Computed values

| Formula | Symmetry | Case | Theory | Remark | Result |
|---|---|---|---|---|---|
| G-phase MnAl12 | - | Ti at the Al position, 1/24 substitution | mTASK | - | D(E) averaged from about 0.4 eV below to about 0.4 eV above E_F 0.320 states/eV per atom |
| Tl2TiCl2Br4 | C2/m, No. 12 | (001) face, film 11.7 angstroms in thickness | HISS+SOC | - | CBM depth below vacuum 4.52 eV |
| Sr2MgIn7 | P-4m2, No. 115 | neutral C at an interstitial site, calculated in a cell of 30 atoms | DFT (PBEsol) | - | D(E) averaged from about 0.4 eV below to about 0.4 eV above E_F 0.343 states/eV per atom |
| RbFeS2O8 | P-3 | - | PBEsol+DMFT | not the ground state | largest lasting magnetic moment of any d shell in the paramagnetic regime 4.725 μB; maximum instantaneous local moment of a d shell 4.750 μB |
| Ta4Nb2Si2C7P | Cm, No. 8 | intermediate pair | r²SCAN+SOC | - | D(E) averaged from about 0.4 eV below to about 0.4 eV above E_F 0.333 states/eV per atom |
| V2Pt9Ag | P4/mmm, No. 123 | Ir at the Pt position (site 1 of 4), 1/18 substitution | r2SCAN meta-GGA | doubtful | total spin moment m_s of the cell 4.198 μB |
| Ba2Pd4ZnAs3 | P-4m2, No. 115 | Au at the Pd position (site 2 of 3), 1/16 substitution | HSE06 hybrid DFT | - | substitutional energy 0.63 eV |
| Sr2Ag3GaAl4 | P-4m2, No. 115 | - | vdW-DF2 | - | D(E) averaged from about 0.4 eV below to about 0.4 eV above E_F 0.471 states/eV per atom |
| Au7Bi | Fm-3m | neutral H interstitial, 32-atom cell | r2SCAN meta-GGA | - | maximum host-atom displacement 0.153 Å |
| Cu | Fm-3m | Cr substituting for Cu, 1 in 27 | DFT-LDA | - | D(E) averaged from about 0.4 eV below to about 0.4 eV above E_F 0.544 states/eV per atom; total spin moment m_s of the cell 0.000 μB; max. atomic spin moment m_s 0.000 μB |
| Ca4ZrPd5 | - | thin film exposing the (110) face, ~10 Å thick ({110} of the parent cubic lattice), outermost Ca replaced by Cd | HSE06 hybrid DFT | - | calculated VBM–CBM gap 0.00 eV |
| K2SrThSe4 | P2/m, No. 10 | La at the Th position, 1/4 substitution | HSE06 hybrid DFT | - | substitutional energy 1.61 eV |